Computed values

Calculations on cubic Sr<sub>2</sub>ZrSnO<sub>6</sub> (space group Fm-3m) with DFT-PBEsol yield a lattice constant a of 8.186 Å, a density of 5.826 g/cm³ and a mean distance to the nearest neighbour of 2.211 Å.